Computed values

Within r²SCAN+rVV10//rev-vdW-DF2, MoCl4 in P-31m (remark: not checked against measurements; has imaginary modes; open d shells are described poorly without a U) is found to have a harmonic formation free energy at 200 °C relative to solid Mo and gaseous Cl2 at 1 bar of -0.781 eV per atom, a harmonic formation free energy at 300 °C relative to solid Mo and gaseous Cl2 at 1 bar of -0.718 eV per atom and a harmonic formation free energy at 400 °C relative to solid Mo and gaseous Cl2 at 1 bar of -0.655 eV per atom.

Within DFT-LDA, AlN with 41.7% cation-site Y doping in the layered-hexagonal (h-BN-type) phase, layers held planar (relaxed lattice parameters and positions (zero stress), one Al28Y20N48 SQS, no configurational averaging) (remark: not checked against measurements) is found to have an a of 3.567 Å and a cell length c of 4.537 Å.